{"formula": "titanium dioxide (anatase)", "case": "substitutional F impurity at the O site (F_O), (001)-oriented, in-plane biaxial strain of +2.4%, 1 of 20 sites doped", "xc": "SevenNet-0 (machine-learned potential)", "substitution energy [eV]": -0.57}
{"formula": "monoclinic GeSi₂O₆", "sg": "C2, No. 5", "case": "substitutional Al impurity at the Ge site (Al_Ge), 1 out of 4", "xc": "DFT-PBE", "substitution energy [eV]": -1.33}
{"formula": "SrCaC2As4", "sg": "Pmmm", "case": "Na substituting for Sr, 1 in 4", "xc": "PET-OMat-S (machine-learned potential)", "substitution energy [eV]": 1.62}
{"formula": "GeSiO4", "sg": "Cmmm", "case": "Sb substituting for Si, 1 in 4", "xc": "DFT-PBEsol", "remark": "doubtful: it includes the strain energy of another functional's geometry", "substitution energy [eV]": 6.00}
{"formula": "trigonal CdZnO₂", "sg": "P3m1, No. 156", "case": "substitutional In impurity at the Cd site (In_Cd) (site 2 of 2), 1 out of 8", "xc": "DFT-PBEsol", "substitution energy [eV]": -1.43}
{"formula": "trigonal Hf₃TaNb₂N₆", "sg": "P3m1, No. 156", "case": "substitutional Ti impurity at the Hf site (Ti_Hf) (site 1 of 3), 1 out of 12", "xc": "MACE-MPA-0 (machine-learned potential)", "substitution energy [eV]": 0.04}
{"formula": "Pt2Bi3Sb", "sg": "R-3", "case": "Cd substituting for Sb, 1 in 4", "xc": "DFT (r2SCAN)", "substitution energy [eV]": 1.06}
{"formula": "trigonal Cd₃ZnS₂Se₂", "sg": "P3m1, No. 156", "case": "substitutional Ag impurity at the Zn site (Ag_Zn), 1 out of 4", "xc": "DFT (r2SCAN)", "substitution energy [eV]": 1.97}